First-principles data

DFT (r2SCAN) gives O-deficient, Ga-doped monoclinic Hf0.5Zr0.5O2 (P21/c), 12.5% of cation sites holding Ga and 3.12% of O sites empty for charge neutrality (in-plane cell vectors of the polar phase's (111) plane scaled by 0% biaxial strain, own orientation of lowest energy, one special quasi-random Hf14Zr14Ga4O62 cell) (remark: not checked against measurements; the monoclinic phase is strongly distorted) a relative energy with respect to the ferroelectric Pca2_1 film of 11.6 meV per formula unit.
DFT (PBEsol) gives tetragonal (P42/nmc) HfO2 with Y on 6.25% of the cation sites and Nb on 6.25% of the cation sites (clamped to the polar phase's (001) plane at -2% biaxial strain, in its own lowest orientation, one quasi-random Hf28Y2Nb2O64 cell) (remark: the same calculation in r2SCAN+rVV10 missed its lab check; the tetragonal cell is distorted, and is tetragonal only on average) a relative energy with respect to the ferroelectric Pca2_1 film of 30.9 meV per formula unit.
HSE06 on r2SCAN+rVV10 geometries gives Ti-doped antipolar orthorhombic Pbca HfO2 with 6.25% of the cation sites occupied by Ti (in-plane cell vectors of the polar phase's (001) plane scaled by 0% biaxial strain, own orientation of lowest energy, one special quasi-random Hf30Ti2O64 cell) (remark: not checked against measurements) a relative energy with respect to the ferroelectric Pca2_1 film of -6.3 meV per formula unit.
HSE06 on r2SCAN+rVV10 geometries predicts that Be-doped polar orthorhombic ZrO2 (Pca2₁) with Be on 3.12% of cation sites and charge-compensating vacancies on 1.56% of O sites (in-plane cell vectors of the polar phase's (001) plane scaled by 0% biaxial strain, own orientation of lowest energy, one special quasi-random Zr31BeO63 cell) (remark: not checked against measurements) has a relative energy with respect to the ferroelectric Pca2_1 film of 0.1 meV per formula unit.
r2SCAN+rVV10 gives m-phase ZrO2 (P21/c) containing lanthanum at 6.25% and niobium at 6.25% of all cations (in-plane cell vectors of the polar phase's (001) plane scaled by 0% biaxial strain, own orientation of lowest energy, one special quasi-random Zr28La2Nb2O64 cell) (remark: not checked against measurements) a relative energy with respect to the ferroelectric Pca2_1 film of -11.4 meV per formula unit.
r2SCAN+rVV10 gives polar orthorhombic (Pca21) HfO2 with Er on 6.25% of the cation sites and compensating vacancies on 1.56% of the O sites (clamped to the polar phase's (001) plane at -2% biaxial strain, in its own lowest orientation, one quasi-random Hf30Er2O63 cell) (remark: not checked against measurements) a relative energy with respect to the ferroelectric Pca2_1 film of -25.0 meV per formula unit.
r2SCAN+rVV10 predicts that tetragonal (P42/nmc) HfO2 with Y on 6.25% of the cation sites and Ta on 6.25% of the cation sites (clamped to the polar phase's (001) plane at -2% biaxial strain, in its own lowest orientation, one quasi-random Hf28Y2Ta2O64 cell) (remark: this method missed its lab check; the tetragonal cell is distorted, and is tetragonal only on average) has a relative energy with respect to the ferroelectric Pca2_1 film of 41.2 meV per formula unit.
r2SCAN+rVV10 gives Hf0.5Zr0.5O2:Ti (12.5 cat%) in the monoclinic P21/c phase (in-plane cell vectors of the polar phase's (001) plane scaled by 0% biaxial strain, own orientation of lowest energy, one special quasi-random Hf14Zr14Ti4O64 cell) (remark: not checked against measurements) a relative energy with respect to the ferroelectric Pca2_1 film of -37.6 meV per formula unit.
DFT (r2SCAN) predicts that monoclinic (P21/c) HfO2 with Sc on 6.25% of the cation sites and compensating vacancies on 1.56% of the O sites (clamped to the polar phase's (111) plane at +1% biaxial strain, in its own lowest orientation, one quasi-random Hf30Sc2O63 cell) (remark: not checked against measurements) has a relative energy with respect to the ferroelectric Pca2_1 film of 24.5 meV per formula unit.
DFT (r2SCAN) predicts that Ce-doped antipolar orthorhombic Pbca ZrO2 with 12.5% of the cation sites occupied by Ce (in-plane cell vectors of the polar phase's (111) plane scaled by -2% biaxial strain, own orientation of lowest energy, one special quasi-random Zr28Ce4O64 cell) (remark: not checked against measurements) has a relative energy with respect to the ferroelectric Pca2_1 film of -6.3 meV per formula unit.
DFT (r2SCAN) predicts that Hf0.5Zr0.5O2, orthorhombic Pbca, antipolar, V_O site fraction 1.56%, uncompensated (in-plane cell vectors of the polar phase's (001) plane scaled by 0% biaxial strain, own orientation of lowest energy, one special quasi-random Hf16Zr16O63 cell) (remark: not checked against measurements) has a relative energy with respect to the ferroelectric Pca2_1 film of -13.9 meV per formula unit.
r2SCAN+rVV10 predicts that antipolar orthorhombic (Pbca) Hf0.5Zr0.5O2 doped with 6.25 cat.% Sr, charge-compensated by oxygen vacancies on 3.12% of the O sites (in-plane cell vectors of the polar phase's (001) plane scaled by -2% biaxial strain, own orientation of lowest energy, one special quasi-random Hf15Zr15Sr2O62 cell) (remark: not checked against measurements) has a relative energy with respect to the ferroelectric Pca2_1 film of -52.7 meV per formula unit.
DFT (PBEsol) predicts that La-doped polar orthorhombic HfO2 (Pca2₁) with La on 6.25% of cation sites and charge-compensating vacancies on 1.56% of O sites (in-plane cell vectors of the polar phase's (111) plane scaled by +3% biaxial strain, own orientation of lowest energy, one special quasi-random Hf30La2O63 cell) (remark: not checked against measurements) has a relative energy with respect to the ferroelectric Pca2_1 film of 0.0 meV per formula unit.
DFT (LDA) predicts that antipolar orthorhombic (Pbca) ZrO2 with La on 6.25% of the cation sites and compensating vacancies on 1.56% of the O sites (clamped to the polar phase's (111) plane at -2% biaxial strain, in its own lowest orientation, one quasi-random Zr30La2O63 cell) (remark: not checked against measurements) has a relative energy with respect to the ferroelectric Pca2_1 film of -3.8 meV per formula unit.
DFT (PBEsol) predicts that Ba-doped polar orthorhombic Hf0.5Zr0.5O2 (Pca2₁) with Ba on 3.12% of cation sites and charge-compensating vacancies on 1.56% of O sites (in-plane cell vectors of the polar phase's (111) plane scaled by -3% biaxial strain, own orientation of lowest energy, one special quasi-random Zr16Hf15BaO63 cell) (remark: not checked against measurements) has a relative energy with respect to the ferroelectric Pca2_1 film of 0.0 meV per formula unit.
DFT (PBEsol) predicts that Ce-doped antipolar orthorhombic Pbca ZrO2 with 6.25% of the cation sites occupied by Ce (in-plane cell vectors of the polar phase's (001) plane scaled by +2% biaxial strain, own orientation of lowest energy, one special quasi-random Zr30Ce2O64 cell) (remark: not checked against measurements) has a relative energy with respect to the ferroelectric Pca2_1 film of -12.0 meV per formula unit.
HSE06 on r2SCAN+rVV10 geometries gives t-ZrO2 (P42/nmc) with 3.12% N on the anion sites and 1.56% compensating O vacancies (per O site) (in its most stable orientation for a coherent match to the (111) plane of the polar polymorph under +2% biaxial strain, Zr32O61N2 supercell) (remark: the same calculation in r2SCAN+rVV10 missed its lab check; the tetragonal cell is distorted, and is tetragonal only on average) a relative energy with respect to the ferroelectric Pca2_1 film of 4.1 meV per formula unit.
DFT (PBEsol) gives HfO2 in the polar orthorhombic phase (space group Pca2_1, No. 29) with uncompensated V_O on 3.12% of O sites (in its most stable orientation for a coherent match to the (111) plane of the polar polymorph under +2% biaxial strain, Hf32O62 supercell) (remark: not checked against measurements) a relative energy with respect to the ferroelectric Pca2_1 film of 0.0 meV per formula unit.
DFT (LDA) predicts that polar orthorhombic HfO2 (No. 29) with 3.12% of the anions replaced by N and 1.56% of the O sites vacant to balance charge (in its most stable orientation for a coherent match to the (111) plane of the polar polymorph under -2% biaxial strain, Hf32O61N2 supercell) (remark: not checked against measurements) has a relative energy with respect to the ferroelectric Pca2_1 film of -0.2 meV per formula unit.
DFT (r2SCAN) gives calcium-doped tetragonal Hf0.5Zr0.5O2 (space group P42/nmc) with Ca on 6.25% of its cation sites and compensating vacancies on 3.12% of its O sites (in-plane cell vectors of the polar phase's (111) plane scaled by -2% biaxial strain, own orientation of lowest energy, one special quasi-random Hf15Zr15Ca2O62 cell) (remark: the same calculation in r2SCAN+rVV10 missed its lab check; the tetragonal cell is distorted, and is tetragonal only on average) a relative energy with respect to the ferroelectric Pca2_1 film of -38.5 meV per formula unit.
HSE06 on r2SCAN+rVV10 geometries gives barium-doped tetragonal ZrO2 (space group P42/nmc) with Ba on 6.25% of its cation sites and compensating vacancies on 3.12% of its O sites (in-plane cell vectors of the polar phase's (111) plane scaled by 0% biaxial strain, own orientation of lowest energy, one special quasi-random Zr30Ba2O62 cell) (remark: the same calculation in r2SCAN+rVV10 missed its lab check; the tetragonal cell is distorted, and is tetragonal only on average) a relative energy with respect to the ferroelectric Pca2_1 film of -15.3 meV per formula unit.
DFT (r2SCAN) predicts that polar orthorhombic Hf0.5Zr0.5O2 (No. 29) with 3.12% of the anions replaced by N and 1.56% of the O sites vacant to balance charge (in-plane cell vectors of the polar phase's (111) plane scaled by 0% biaxial strain, own orientation of lowest energy, one special quasi-random Hf16Zr16O61N2 cell) (remark: not checked against measurements) has a relative energy with respect to the ferroelectric Pca2_1 film of 0.0 meV per formula unit.
r2SCAN+rVV10 predicts that antipolar orthorhombic (Pbca) ZrO2 doped with 6.25 cat.% Er, charge-compensated by oxygen vacancies on 1.56% of the O sites (in-plane cell vectors of the polar phase's (001) plane scaled by -2% biaxial strain, own orientation of lowest energy, one special quasi-random Zr30Er2O63 cell) (remark: not checked against measurements) has a relative energy with respect to the ferroelectric Pca2_1 film of -39.9 meV per formula unit.
DFT (PBEsol) gives monoclinic (P21/c) ZrO2 with Ti on 12.5% of the cation sites (clamped to the polar phase's (001) plane at +2% biaxial strain, in its own lowest orientation, one quasi-random Zr28Ti4O64 cell) (remark: not checked against measurements) a relative energy with respect to the ferroelectric Pca2_1 film of -76.8 meV per formula unit.
DFT (r2SCAN) predicts that polar orthorhombic (Pca21) HfO2 with Al on 12.5% of the cation sites and compensating vacancies on 3.12% of the O sites (clamped to the polar phase's (111) plane at 0% biaxial strain, in its own lowest orientation, one quasi-random Hf28Al4O62 cell) (remark: not checked against measurements; a more distorted form of the stress-free polar phase is lower) has a relative energy with respect to the ferroelectric Pca2_1 film of 0.0 meV per formula unit.
DFT (PBEsol) gives O-deficient, Gd-doped monoclinic HfO2 (P21/c), 6.25% of cation sites holding Gd and 1.56% of O sites empty for charge neutrality (in-plane cell vectors of the polar phase's (111) plane scaled by -2% biaxial strain, own orientation of lowest energy, one special quasi-random Hf30Gd2O63 cell) (remark: not checked against measurements; the monoclinic phase is strongly distorted) a relative energy with respect to the ferroelectric Pca2_1 film of -4.2 meV per formula unit.
DFT (PBEsol) gives m-phase ZrO2 (P21/c) containing lanthanum at 6.25% and tantalum at 6.25% of all cations (in-plane cell vectors of the polar phase's (001) plane scaled by 0% biaxial strain, own orientation of lowest energy, one special quasi-random Zr28La2Ta2O64 cell) (remark: not checked against measurements) a relative energy with respect to the ferroelectric Pca2_1 film of -29.3 meV per formula unit.
r2SCAN+rVV10 gives tetragonal (P42/nmc) Hf0.5Zr0.5O2 with La on 6.25% of the cation sites and Ta on 6.25% of the cation sites (clamped to the polar phase's (001) plane at -2% biaxial strain, in its own lowest orientation, one quasi-random Hf14Zr14La2Ta2O64 cell) (remark: this method missed its lab check) a relative energy with respect to the ferroelectric Pca2_1 film of 12.4 meV per formula unit.
DFT (PBEsol) predicts that antipolar orthorhombic (Pbca) HfO2 doped with 3.12 cat.% Be, charge-compensated by oxygen vacancies on 1.56% of the O sites (in-plane cell vectors of the polar phase's (001) plane scaled by +2% biaxial strain, own orientation of lowest energy, one special quasi-random Hf31BeO63 cell) (remark: not checked against measurements) has a relative energy with respect to the ferroelectric Pca2_1 film of -5.5 meV per formula unit.
r2SCAN+rVV10 predicts that Mg-doped polar orthorhombic Hf0.5Zr0.5O2 (Pca2₁) with Mg on 6.25% of cation sites and charge-compensating vacancies on 3.12% of O sites (in-plane cell vectors of the polar phase's (111) plane scaled by 0% biaxial strain, own orientation of lowest energy, one special quasi-random Hf15Zr15Mg2O62 cell) (remark: not checked against measurements) has a relative energy with respect to the ferroelectric Pca2_1 film of 0.0 meV per formula unit.
r2SCAN+rVV10 predicts that ZrO2:Sn (6.25 cat%) in the monoclinic P21/c phase (in-plane cell vectors of the polar phase's (001) plane scaled by 0% biaxial strain, own orientation of lowest energy, one special quasi-random Zr30Sn2O64 cell) (remark: not checked against measurements) has a relative energy with respect to the ferroelectric Pca2_1 film of -24.8 meV per formula unit.
DFT (PBEsol) predicts that tetragonal (P42/nmc) ZrO2 with Gd on 12.5% of the cation sites and compensating vacancies on 3.12% of the O sites (clamped to the polar phase's (111) plane at 0% biaxial strain, in its own lowest orientation, one quasi-random Zr28Gd4O62 cell) (remark: the same calculation in r2SCAN+rVV10 missed its lab check; a more distorted form of the stress-free polar phase is lower; the tetragonal cell is distorted, and is tetragonal only on average) has a relative energy with respect to the ferroelectric Pca2_1 film of -46.1 meV per formula unit.